Calculated properties

According to r²SCAN, Nb2AuN (space group Cmcm) has a formation energy from the elements of -0.7 eV per atom.
At the r²SCAN level, LiP2 (space group P2_1/c) shows a ΔE(VB1–VB2) of 0.29 eV.